Simulation summary

When an O atom (neighbours Zn at 1.91 Å (which has 3 O), In at 2.09 Å (5 O), In at 2.10 Å (6 O); 3.07 Å from the defect) at an O vacancy with one H 3.0 Å away (charge -1; as H on metal; the missing O was bonded to 2 Ga and 1 Zn; the metals nearest to the vacant site are Zn at 1.8 Å, In at 2.0 Å, In at 2.5 Å, Ga at 3.3 Å and Ga at 3.5 Å) in amorphous In-Ga-Zn oxide (In:Ga:Zn = 2:3:1) is calculated with HSE06 ΔSCF on r²SCAN geometries (remark: not checked against measurements; a learned potential made the glass; metals trap two of the electrons, and in HSE06 such forms are almost never as stable as charge +1; includes a lasting rearrangement of the glass; without the cell's charged background, about 0.2 eV higher per unit of positive charge), the O 1s core-level binding energy shift relative to the O average in the defect-free film is -1.15 eV.
When the O atom (of those within 4 Å) whose 1s level changes most at an O vacancy (charge 0) in amorphous oxide of In and Zn in the atomic ratio 1:3 is calculated with r²SCAN ΔSCF (remark: not checked against measurements; a learned potential made the glass; most sites may ionize in a larger cell; some sites aren't minima in HSE06; some sites include a lasting rearrangement of the glass), the average O 1s binding energy shift of 27 sites with respect to the O average in the defect-free film is -0.03 eV, the minimum ΔE$_B$(O 1s) over 27 sites, referenced to the mean for O in the defect-free film is -0.82 eV, the highest of 27 site-resolved oxygen 1s binding-energy shifts, with the oxygen mean in the defect-free film taken as zero is 0.80 eV, the dispersion (1 s.d.) of oxygen 1s core-level shifts among 27 sites is 0.34 eV, the relative O 1s binding energy (O mean in the defect-free film set to zero), mean across the 3 sites with 2 In + 2 Zn coordination is -0.19 eV and the relative O 1s binding energy (O mean in the defect-free film set to zero), mean across the 4 sites with 3 In + 1 Zn coordination is -0.30 eV.
We ran PBEsol ΔSCF on HSE06 geometries on an O atom (bonded to 2 Ga at 1.81 to 1.82 Å with an angle of 151°; 1.9 Å from the defect's centre; 3.9 Å into the amorphous InGaZnO4 from the interface) at a Ga vacancy with added 2 H (charge -1; 2.4 Å into the amorphous InGaZnO4 from the interface) in a stack of bilayer of a-SiO$_2$ on top of a-InGaZnO$_4$ (remark: atoms' shifts narrowly missed their lab check; one small model of the interface; includes a wider rearrangement of the stack; atoms move off their sites) and found that its O 1s core-level shift relative to the same atom in the defect-free structure is -0.94 eV, its O 1s ΔBE, initial-state part (with defect minus without, same atom) is -0.91 eV and its screening part of the defect-induced O 1s core-level shift (same atom, with vs. without the defect) is -0.03 eV.
We ran LAK ΔSCF on r²SCAN geometries on an O atom (bonded to 3 Al at 1.77 to 1.88 Å; 2.4 Å from the defect's centre; 3.7 Å into the amorphous Al2O3 from the electrode's outer plane) at an O vacancy (2.2 Å into the amorphous Al2O3 from the electrode's outer plane) in a stack of TiN(001)/amorphous Al$_2$O$_3$/TiN(001) (remark: atoms' shifts narrowly missed their lab check; one small model of the interface; the stack has a lower, rebuilt form; the shift's zero is unsure by a few tenths of an eV) and found that its O 1s CLS vs. the mean BE 3–5.5 Å from the metal in defect-free a-Al$_2$O$_3$ is -0.08 eV.
We ran HSE06 ΔSCF on an O atom (bonded to 3 Al at 1.77 to 1.78 Å; 3.8 Å into the amorphous Al2O3 from the interface) in a stack of orthorhombic-phase (100) HfO$_2$ on top of a-Al$_2$O$_3$ (remark: atoms' shifts narrowly missed their lab check; one small model of the interface) and found that its O 1s BE shift (reference: mean peak position inside the amorphous Al$_2$O$_3$ film) is 0.57 eV.
When an O atom (neighbours Zn at 1.88 Å (which has 4 O), Zn at 2.00 Å (4 O), In at 2.03 Å (5 O); 2.5 Å from the defect) at interstitial H (charge -1; as H on metal; nearest metals Zn at 1.7 Å, Zn at 1.7 Å, Zn at 2.1 Å, Zn at 2.6 Å and In at 3.1 Å) in amorphous In-Zn oxide (In:Zn = 1:5) is calculated with LAK ΔSCF on r²SCAN geometries (remark: not checked against measurements; a learned potential made the glass; usually not the lowest form at this charge; without the cell's charged background, about 0.2 eV higher per unit of positive charge), the O 1s core-level binding energy shift relative to the O average in the defect-free film is -0.97 eV.
When a calcium–lanthanum defect pair (Ca$_\text{Al}$–La$_\text{Al}$) in α-Al$_2$O$_3$ (charge -1, atom: O with 2 Al at 1.78 to 1.89 Å, 1 La at 2.12 Å and 1 Ca at 2.24 Å, 2.1 Å from the defect) is calculated with HSE06 ΔSCF on r²SCAN geometries (remark: such values missed their lab check), the O 1s binding energy shift with respect to the pristine bulk is -1.60 eV.
We ran HSE06 ΔSCF on an O atom (bonded to 4 Hf at 2.13 to 2.37 Å; 2.1 Å from the defect's centre; 5.2 Å into the monoclinic HfO2 from the interface) at an O vacancy (charge +2; 5.9 Å into the monoclinic HfO2 from the interface) in a stack of layer of (001)-oriented m-HfO$_2$ with an amorphous SiO$_2$ underlayer (remark: atoms' shifts narrowly missed their lab check; one small model of the interface) and found that its ΔE$_B$(O 1s) relative to the average inside defect-free monoclinic HfO$_2$ is 1.12 eV.
When an O atom (in CO; bonded to C) of the adsorbed product of the step CoCp(CO)2 → Co(C5H5)(CO)* + CO* on pristine TiN(100) (adsorbed at an areal density of 0.86/nm²) is calculated with PBEsol ΔSCF on r²SCAN+rVV10 geometries (remark: not checked against measurements; the product may have lower forms), the E$_B$(O 1s) plus adsorbate-free surface work function, minus E$_B$ of O bonded to C in gaseous CoCp(CO)2 is -3.11 eV.
We ran HSE06 ΔSCF on an O atom (bonded to 3 Ga at 1.89 to 1.93 Å; 2.5 Å from the defect's centre; 6.1 Å into the β-Ga2O3 from the other interface) at an O vacancy (charge +2; 6.0 Å into the β-Ga2O3 from the interface) in a stack of amorphous Al$_2$O$_3$ film on a β-Ga$_2$O$_3$(-201) substrate (remark: atoms' shifts narrowly missed their lab check; one small model of the interface; the glass has partly ordered) and found that its O 1s core-level shift relative to the same atom in the defect-free structure is 0.97 eV.
When an O atom (bonded to 1 In at 2.00 Å, 1 Hf at 2.00 Å and 1 Zn at 2.04 Å; bonded to the added In; 1.2 Å into the amorphous HfO2 from the interface) at In on Hf's site (charge -1; 0.6 Å into the amorphous HfO2 from the interface) in a stack of bilayer of a-HfO$_2$ on top of a-InGaZn$_4$O$_7$ is calculated with PBEsol ΔSCF on HSE06 geometries (remark: atoms' shifts narrowly missed their lab check; one small model of the interface), the O 1s core-level shift with respect to the mean binding energy in the interior of a-HfO$_2$ without the defect is -0.73 eV, the ΔE$_{init}$(O 1s) relative to the mean binding energy inside defect-free a-HfO$_2$ is -0.59 eV and the core-hole relaxation contribution to the O 1s chemical shift vs. the defect-free a-HfO$_2$ interior average is -0.14 eV.
When an O atom (neighbours Ga at 1.84 Å (which has 5 O), In at 2.09 Å (4 O), In at 2.17 Å (5 O); 2.44 Å from the defect) at an O vacancy holding two H (charge 0; as two H on metals; the missing O was bonded to 2 In and 1 Ga; nearest metals Ga at 1.9 Å, In at 2.0 Å, In at 2.1 Å, In at 3.4 Å and In at 3.8 Å) in amorphous oxide of In and Ga in the atomic ratio 2:1 is calculated with r²SCAN ΔSCF (remark: not checked against measurements; a learned potential made the glass; the structure isn't a minimum in HSE06; includes a lasting rearrangement of the glass), the O 1s core-level binding energy shift relative to the O average in the defect-free film is -0.19 eV.
We ran HSE06 ΔSCF on r²SCAN geometries on an O atom (of a hydroxyl; neighbours Ga at 1.84 Å (which has 5 O), Zn at 1.93 Å (4 O); H at 0.993 Å; 0.99 Å from the defect) at interstitial H (charge +1; as a hydroxyl; nearest metals Zn at 2.5 Å, Ga at 2.5 Å, Ga at 2.6 Å, Zn at 2.6 Å and Ga at 2.7 Å) in amorphous phase of In-Ga-Zn-O with 1:4:1 cation stoichiometry (remark: a learned potential made the glass; without the cell's charged background, about 0.2 eV higher per unit of positive charge) and found that its O 1s core-level binding energy shift relative to the O average in the defect-free film is 0.77 eV.
When a silicon–oxygen defect pair (Si$_\text{La}$–O$_\text{i}$) in hexagonal La$_2$O$_3$ (charge -1, on the O site with 4 La at 2.37 to 2.45 Å, atom: O with 1 Si at 1.68 Å and 3 La at 2.63 to 2.77 Å, 1.7 Å from the defect) is calculated with HSE06 ΔSCF on r²SCAN geometries (remark: such values missed their lab check), the O 1s core-level shift relative to the same site in the perfect crystal is 0.84 eV and the O 1s core-level binding energy shift relative to the average over O sites in the perfect crystal is 0.97 eV.
When a tellurium substitutional on oxygen (Te$_\text{O}$) in beta-Ga$_2$O$_3$ (charge +2, on the O site with 3 Ga at 1.84 to 1.94 Å, atom: O with 2 Ga at 1.93 to 2.08 Å and 1 Te at 2.04 Å, 2.0 Å from the defect) is calculated with r²SCAN ΔSCF (remark: such values missed their lab check), the O 1s core-level shift relative to the same site in the perfect crystal is 1.56 eV, the O 1s core-level binding energy shift relative to the average over O sites in the perfect crystal is 1.33 eV, the initial-state component of the oxygen 1s XPS chemical shift, referenced to the same crystallographic site in the defect-free host is 2.14 eV and the screening contribution to the O 1s binding-energy shift with respect to the corresponding site in the pristine crystal is -0.58 eV.
When an O atom (bonded to 1 H at 0.97 Å, 1 Zn at 2.01 Å and 1 Sn at 2.02 Å; bonded to the added H and Sn; 1.5 Å into the amorphous InGa3Zn2O8 from the interface) at Sn on Ga's site with added H (charge +2; 0.6 Å into the amorphous InGa3Zn2O8 from the interface) in a stack of amorphous Al2O3 on amorphous InGa3Zn2O8 is calculated with HSE06 ΔSCF (remark: atoms' shifts narrowly missed their lab check; one small model of the interface; includes a wider rearrangement of the stack; an unsure alignment), the O 1s core-level shift relative to the same atom in the defect-free structure is 1.51 eV.